Calculated properties

ZrPtSi2 in R-3m was studied in MS2, where its average DOS within approximately ±0.2 eV of the Fermi level equals 0.234 states/eV per atom and its mean Fermi speed equals 6.001 10⁵ m/s.

Within r²SCAN, HfTi3Cu2 in P4mm is found to have an average DOS within approximately ±0.2 eV of the Fermi level of 0.499 states/eV per atom, a direction-averaged ω_p of 3.153 eV, a free-carrier plasma energy in the ab plane of 3.482 eV, a c-axis Drude plasma frequency of 2.361 eV, a direction-averaged resistivity scaling figure of merit (ρ_0λ) of 18.74 10⁻¹⁶ Ω m² and an ab-plane ρ × λ of 15.14 10⁻¹⁶ Ω m².

Ga2 Pt1 Ru1 in P4/mmm, tetragonal was studied in r²SCAN, where its formation energy per atom equals -0.52 eV per atom.

Bi2 I1 La1 O4 in P4/mmm, tetragonal was studied in PBEsol, where its formation energy per atom equals -2.02 eV per atom.

Within PBEsol, Au2 Cu3 in I4/mmm, tetragonal (at 3 GPa) is found to have an average DOS within approximately ±0.2 eV of the Fermi level of 0.289 states/eV per atom.

Within DD-r2SCANH, As1 Ca2 Mg2 P3 Sr2 in Cm, monoclinic is found to have a theoretical minimum vertical band gap of 2.398 eV.

Within PBEsol, Ca1 I6 Rb1 Sb1 in P312, trigonal (+0.75% biaxial strain in the (0001) plane) is found to have a lowest Γ-point phonon frequency excluding acoustic modes (imaginary reported as negative) of 10.99 1/cm.

Ga2 In1 Se1 Te2 in Cm, monoclinic was studied in TASK, where its theoretical band-gap energy equals 1.87 eV.